Simulation summary

## MnP-type RhGe, r2SCAN structure, axes b < a < c
LAK + Boltzmann transport with a constant mean free path results
remark: the same calculation in r2SCAN missed its lab check; a component's sign depends on the scattering that is assumed; so anisotropic that a polycrystal's value can lie far from the mean
ordinary Hall coefficient R0 at 295 K in a weak field parallel to a (negative for electron-like carriers): 4.05 ×10⁻¹⁰ m³/C
295 K ordinary Hall coeff. (low field, B along b, − for electrons, + for holes): -0.981 ×10⁻¹⁰ m³/C
initial slope dρ_H/dB of the ordinary Hall resistivity at 295 K for B ∥ c (negative if electron-like): 4.73 ×10⁻¹⁰ m³/C
orientationally averaged weak-field ordinary Hall coefficient at 295 K: 2.60 ×10⁻¹⁰ m³/C